DFT results

According to MGGAC, Ga6Se5S (P3m1) has a harmonic mean of the directional hole effective masses of 0.449 m0.
At the r²SCAN level, MgCdO2 (C2/c, monoclinic) (remark: doubtful) shows a harmonic mean of the directional hole effective masses of 1.555 m0.
According to LDA, Mg4HgSTe4 (R3m) has a harmonic mean of the directional hole effective masses of 0.213 m0.
At the TASK level, ScInS2 (R3m, rhombohedral) shows a harmonic mean of the directional hole effective masses of 0.341 m0.
At the mTASK level, MgGa2SnN4 (I-42m, tetragonal) shows a harmonic mean of the directional hole effective masses of 0.423 m0.
At the GGA-PBEsol level, SrGe5Te6 (C2/m, monoclinic) (remark: doubtful) shows a harmonic mean of the directional hole effective masses of 0.108 m0.
According to GGA-PBEsol, SnZrI5Cl (P1) has a harmonic mean of the directional hole effective masses of 0.739 m0, a Voigt–Reuss–Hill shear modulus of 8.56 GPa, an isotropic Young's modulus in the Voigt–Reuss–Hill (VRH) scheme of 21.34 GPa, a Γ-point frequency of the computational cell's topmost phonon branch of 314.5 cm-1, a formation energy referenced to the R-3 phases of SnZrCl6 and SnZrI6 of 4.585 meV atom⁻¹ and a Poisson's ratio (Hill) of 0.247.
According to BEEF-vdW, MgZnSeTe (R3m, rhombohedral) has a harmonic mean of the directional hole effective masses of 0.265 m0.
At the r²SCAN+D3(BJ) level, Mg2Zn3Se5 (R3m, rhombohedral) shows a harmonic mean of the directional hole effective masses of 0.424 m0.
At the r²SCAN level, Zn2Sn2Sb3P (C2) (remark: doubtful: the gap is so narrow that the bands may be inverted) shows a harmonic mean of the directional hole effective masses of 0.060 m0.
According to TASK, Mg3Ta2O8 (R-3m) (remark: doubtful) has a harmonic mean of the directional hole effective masses of 2.530 m0.
According to HSE, Rb2PdSeS (C2/m, monoclinic) (remark: doubtful) has a harmonic mean of the directional hole effective masses of 1.158 m0.
According to r²SCAN, HgMn3S2Te2 (Cm, monoclinic) has a harmonic mean of the directional hole effective masses of 0.339 m0 and a highest spin moment of any atom of 4.404 μB.
According to GGA-PBEsol, Sr3Lu4O9 (R3, rhombohedral) has a harmonic mean of the directional hole effective masses of 1.205 m0.
According to r²SCAN, HgBiOS (C2, monoclinic) (remark: doubtful) has a harmonic mean of the directional hole effective masses of 1.521 m0.
At the GGA-PBEsol level, Li2BiSbS4 (P2/m, monoclinic) shows a harmonic mean of the directional hole effective masses of 0.952 m0, a Voigt–Reuss–Hill shear modulus of 28.69 GPa, an isotropic Young's modulus in the Voigt–Reuss–Hill (VRH) scheme of 71.85 GPa, a Poisson's ratio (Hill) of 0.252 and an isotropic aggregate V_P of 4.229 km/s.
According to LDA, K2ScBiTe4 (P2/m, monoclinic) (remark: doubtful) has a harmonic mean of the directional hole effective masses of 0.358 m0.
At the r²SCAN+D3(BJ)-ATM level, KIrSe2 (P-3m1, trigonal) shows a harmonic mean of the directional hole effective masses of 0.942 m0.
At the r²SCAN level, AcAg2BSe4 (I222, orthorhombic) shows a harmonic mean of the directional hole effective masses of 0.363 m0.
At the r²SCAN+D3(BJ) level, Sb8Te3S9 (Pm, monoclinic) shows a harmonic mean of the directional hole effective masses of 0.699 m0, a Γ-point frequency of the computational cell's topmost phonon branch of 332.0 cm-1 and a formation energy referenced to the Pnma phases of Sb2S3 and Sb2Te3 of 21.58 meV atom⁻¹.
According to vdW-DF-cx, KCuAgBiCl6 (R3) (remark: doubtful: it relaxed to a cell whose proportions differ from the given one's by over 8%) has a harmonic mean of the directional hole effective masses of 3.718 m0.
At the r²SCAN level, Na4Ba3SrAs4 (P-43m, cubic) shows a harmonic mean of the directional hole effective masses of 1.177 m0, a Γ-point frequency of the computational cell's topmost phonon branch of 170.2 cm-1 and a formation energy referenced to the F-43m phases of NaSrAs and NaBaAs of 4.345 meV atom⁻¹.
At the r²SCAN level, YCuS2 (P-421m) (remark: doubtful) shows a harmonic mean of the directional hole effective masses of 1.052 m0.
According to mTASK, CsRbCdBe2O4 (Cm, monoclinic) (remark: doubtful) has a harmonic mean of the directional hole effective masses of 2.846 m0.
At the r²SCAN level, MgSnS2 (P3m1, trigonal) shows a harmonic mean of the directional hole effective masses of 0.764 m0.
According to r²SCAN, SnPbS4 (P2_1/c, monoclinic) (remark: doubtful: the gap is so narrow that the bands may be inverted) has a harmonic mean of the directional hole effective masses of 0.171 m0.
At the r²SCAN+D4 level, CuAgSiSe3 (P2_1, monoclinic) shows a harmonic mean of the directional hole effective masses of 0.807 m0 and a formation energy referenced to the Cmc21 phases of Cu2SiSe3 and Ag2SiSe3 of 3.024 meV atom⁻¹.
According to r²SCAN, RbNaNb2O6 (Pm, monoclinic) (remark: doubtful: the cell's symmetry or starting geometry may have kept it from a lower structure) has a harmonic mean of the directional hole effective masses of 1.539 m0.
According to rVV10, Be4SeS3 (I4mm, tetragonal) has a harmonic mean of the directional hole effective masses of 2.558 m0, a Voigt–Reuss–Hill shear modulus of 23.16 GPa, an isotropic Young's modulus in the Voigt–Reuss–Hill (VRH) scheme of 56.11 GPa, a Γ-point frequency of the computational cell's topmost phonon branch of 658.0 cm-1, a formation energy referenced to the P4/nmm phases of BeSe and BeS of 3.454 meV atom⁻¹ and a Poisson's ratio (Hill) of 0.211.
According to GGA-PBEsol, BaYAuTe3 (Cmcm, orthorhombic) has a harmonic mean of the directional hole effective masses of 0.238 m0, a Voigt–Reuss–Hill shear modulus of 18.32 GPa, an isotropic Young's modulus in the Voigt–Reuss–Hill (VRH) scheme of 47.91 GPa, a Poisson's ratio (Hill) of 0.307 and an isotropic aggregate V_P of 3.005 km/s.
At the WC+SOC level, BaCaPCl (R3m, rhombohedral) shows a harmonic mean of the directional hole effective masses of 0.875 m0.
According to r²SCAN+D3(BJ)-ATM, Ba2SrSO6 (Fm-3m, cubic) (remark: doubtful) has a harmonic mean of the directional hole effective masses of 2.180 m0.